Computed values

HSE06 on r2SCAN geometries run on reduced-density amorphous InGaZnO4 (ρ = 5.53 g cm⁻³), O atom (bonded to 2 In and 1 Zn; 3.30 Å from the defect) at an O vacancy holding one H (charge -1; as H on metal; the missing O was bonded to 3 In and 1 Ga; nearest metals Ga at 2.0 Å, In at 2.2 Å, In at 2.3 Å, In at 2.7 Å and In at 3.0 Å) (remark: such values missed their lab check; a learned potential made the glass; metals trap two of the electrons, and in HSE06 such forms are almost never as stable as charge +1) finished: C_Q (e²qQ/h) of ¹⁷O = 4.67 MHz